When gaseous HfH⁻ (triplet, anion of: hafnium monohydride) is calculated with ωB97X-D3(BJ), the zero-point energy is 0.079 eV and the harmonic wavenumber is 1275 cm-1.